Computed values

In-Ga-O in the amorphous phase (In:Ga at. ratio 2:1), O atom (bonded to 1 In and 2 Ga at 1.83 to 2.25 Å), melt-quench model no. 8, without defects by r²SCAN with semicore states (remark: such values missed their lab check; a learned potential made the glass) => ¹⁷O quadrupole coupling C_Q (eQV_zz/h) 5.50 MHz
α-quartz silica in P3_221, Sn(Si)–Na(i) complex, minimum-energy configuration at every charge state by r2SCAN meta-GGA (remark: not checked against measurements) => charge-state transition level (0/1+) referenced to the VBM 3.91 eV
(111)-oriented bixbyite-phase In2O3 with HCl adsorbed on its previously bare surface at an areal density of 6.8 nm⁻², periodic surface cell, 1.78 nm² in area by r²SCAN+rVV10 (remark: a rebuilt layer, which a real surface needn't reach) => dbb(O–In), mean over intact back bonds, before modification, surface O bonded to 1 added H 2.148 Å, mean bond distance from surface O carrying 1 added H to its back-bonded In neighbors, intact bonds, after modification 2.216 Å
reaction 3 Al(C2H5)3(g) + 2 NiCp(NO)(g) → Ni2Al3(s) + 2 CH2CHCHCH2(g) + 6 C2H4(g) + 3 C2H6(g) + 2 CO(g) + 1/2 H2(g) + N2(g) by rev-vdW-DF2 (remark: this method missed its lab check, putting depositions too far uphill) => reaction energy from total electronic energies -1.73 eV, reaction free energy at 200 °C with each gas at 1 bar -8.51 eV, reaction free energy at 300 °C with each gas at 1 bar -9.80 eV, reaction free energy at 400 °C with each gas at 1 bar -11.06 eV
cubic boron nitride, C(B)–Mg(B) complex, charge -1, spin 1/2, about C1 symmetry, nucleus: N with 3 B at 1.49 to 1.50 Å, 2.09 Å from the atom with the most spin by HSE06 hybrid DFT (remark: this charge is never the stable one) => p-projected spin magnetization within the atom's PAW sphere 0.125 electrons
perovskite BaTiO3 with 1 La_Ba and 1 Na_Ba substitutions in 8 formula units, lowest-energy config. found, zero-stress cell, s.g. Cm, pc axes a ≤ b ≤ c, monodomain, const. strain, 0 K by r²SCAN+rVV10 with PBEsol's Born charges and ε∞ (remark: this method missed its lab check; seems to include a switch that may be irreversible; the cell is polar, so this may be a frozen ferroelectric's response) => dielectric constant along a between fields of ±1 MV/cm 255, polarization change ΔP along a under 1 MV/cm applied in the dielectrically stiffer sense 7.69 μC/cm2, energy storage density (ESD) at 1 MV/cm in the stiffer of the ±a directions 3.36 J/cm³
perovskite BaTiO3 with 1 K for Ba and 1 Nb for Ti per 8 formula units, unstressed Cm phase, single quasi-random configuration, pseudocubic frame with a ≤ b ≤ c by DFT-LDA (remark: not checked against measurements; the cell is polar, so this may be a frozen ferroelectric's response; includes local shifts around the defects) => ionic contribution to the polarization based on formal charges 17.0 μC/cm2
gas-phase oxidative addition of SiH2Cl2 to Mo(CH2CHCHCH2)2 to form MoH(CH2CHCHCH2)2(SiHCl2) by ωB97X-D3(BJ) (remark: the bond is only partly broken in the product) => Si–H distance in the product (broken bond) 1.84 Å, MBO of the broken Si–H bond in the product 0.27, length of the newly formed Mo–Si bond in the product 2.42 Å, Mayer bond order (MBO) of the newly formed Mo–Si bond in the product 0.88, length of the newly formed Mo–H bond in the product 1.70 Å, Mayer bond order (MBO) of the newly formed Mo–H bond in the product 0.62
GaMe3 adsorbed on Ge(111), with one Cl on each top Ge atom, coverage 0.80 per nm², intact by r²SCAN+rVV10 => slab deformation energy 0.00 eV, adsorbate distortion energy 0.00 eV, interaction energy of adsorbate and substrate frozen in their adsorbed geometries -0.37 eV, non-local van der Waals contribution to the adsorption energy -0.24 eV
amorphous InGaZnO4 quenched at 3 K/ps, Zn atom (bonded to 4 O; 3.04 Å from the defect) at interstitial H (charge +1; as a hydroxyl; nearest metals Ga at 2.4 Å, Zn at 2.5 Å, In at 2.9 Å, Zn at 3.0 Å and Ga at 3.3 Å) by r2SCAN meta-GGA (remark: not checked against measurements; a learned potential made the glass; without the cell's charged background, about 0.2 eV higher per unit of positive charge; with the core hole its sign may differ) => initial-state zinc 1s core-electron binding energy minus its mean value in the film without defects -0.35 eV, initial-state Zn 1s core-level binding energy shift relative to the same atom in the defect-free structure -0.10 eV
nickel monoaluminide in Pm-3m, Cl-O complex (substitutional Cl and off-center substitutional O on two Ni sites), CsCl-type, supercell with 108 lattice sites, 5.27 Å apart after relaxation, sites 4.96 Å apart in the perfect lattice, no host neighbours in common, O next to 4 Al and 1 Ni atoms by r2SCAN meta-GGA => minimum O-Al distance 1.97 Å, off-centre shift of oxygen relative to its lattice site 1.14 Å
Y–Gd co-doped polar o-phase ZrO2 (Pca2_1) with Y on 3.12% and Gd on 3.12% of cation sites, compensated by vacancies on 1.56% of O sites, zero pressure, single Zr30YGdO63 SQS realization, lowest switching path found with all atoms free to move independently, 32 f.u. by r²SCAN+rVV10 (remark: 4f levels left out) => volume per cation site at the transition state 34.30 Å^3, theoretical energy band gap (at the transition state) 4.00 eV
free-standing β-Ga2O3 (100) slab (C2/m phase) with 6 cation layers, indexed on a 12.2 × 3.0 × 5.8 Å cell, 2×1 cell, bare, doped with 1 Mg for Ga and 1 interstitial H per 35 Å² cell, dopants in the outermost cation layer by one-shot HSE06 on r²SCAN+rVV10 orbitals and geometries (remark: not checked against measurements; the k-mesh can miss a band edge) => ionization energy (IE) on the side nearer the dopant atoms 7.03 eV, ionization potential on the side away from the dopants 8.12 eV, electron affinity χ on the dopant side 2.97 eV, EA (far face) 4.07 eV, theoretical energy band gap (counting any surface states) 4.05 eV
substitutional W (Si site) at the (011) twin boundary of NiSi in the MnP structure, with 1.51 solute atoms per square nanometre by r2SCAN meta-GGA (remark: not checked against measurements) => ΔE_seg, most stable site, referenced to the like site in bulk NiSi (negative for binding) -0.05 eV
cyclo[CH(SiCl3)CHCHCHCH]* → cyclo[CH(SiCl2)CHCHCHCH]* + Cl* on the Si-terminated HfSi(210) surface (b < c < a setting) by rev-vdW-DF2 (remark: not checked against measurements) => energy of reaction with all species adsorbed separately -2.07 eV
In-Ga-O in the amorphous phase (In:Ga at. ratio 1:2), 11 non-hydroxyl O atoms (those within 4 Å of the defect) at interstitial H (charge -1; as a hydroxyl; nearest metals Ga at 2.3 Å, Ga at 2.4 Å, Ga at 2.6 Å, Ga at 3.0 Å and In at 3.3 Å) by r2SCAN meta-GGA (remark: not checked against measurements; a learned potential made the glass; metals trap two of the electrons, and in HSE06 such forms are almost never as stable as charge +1; without the cell's charged background, about 0.2 eV higher per unit of positive charge) => initial-state ⟨EB(defect) − EB(no defect)⟩ for the O 1s level of the same atoms -0.06 eV